{"compound": "Cu₂Ga₂SeSTe₂", "space_group": "C2", "method": "r2SCAN", "mean atomic volume [A^3/atom]": 23.6}